r2SCAN+rVV10 predicts that B₄Ca₂Co₄NO [Cmmm, no. 65] (+1.2% uniaxial strain along [100]) has a near-Fermi-level density of states (DOS, window half-width ≈ 0.4 eV) of 0.508 states/eV per atom, an elastic strain energy of 1.489 meV/atom and a tension-positive uniaxial stress of 3.742 GPa.
HSE06 hybrid DFT gives PPtRu [F-43m, no. 216] an average volume per atom of 14.2 Å³ per atom.
DFT-LDA predicts that GeIn₂MgN₄ [Pm, no. 6] (remark: doubtful: it includes the strain energy of another functional's geometry) has an E_form of -0.42 eV atom⁻¹.
DFT (PBEsol) gives Cu₃S₂SbTe₂ [Cmm2, no. 35] an E_form of -0.10 eV atom⁻¹.